When Co substituting for Pt in TaMoRu3Pt3 in P-6m2 (1 in 9) is calculated with PBEsol, the density of states within about 0.4 eV of the Fermi energy is 0.655 states/eV per atom.
We ran PBEsol on Co6Hf2ZrSi6 in C2/m and found that its density of states within about 0.4 eV of the Fermi energy is 0.554 states/eV per atom.
When a Zn atom occupying an Al lattice site (9-fold site) in LaIrAl₆ in P4/mmm (1 in every 24 substituted) is calculated with TM, the density of states within about 0.4 eV of the Fermi energy is 0.337 states/eV per atom.
We ran PBEsol on ZrNiGe in Pnma and found that its density of states within about 0.4 eV of the Fermi energy is 0.479 states/eV per atom.